DFT results

Crystal, Symmetry, Theory, E_surf [J/m2]
AsCuTe (010), Pnma, r2SCAN+rVV10, 0.53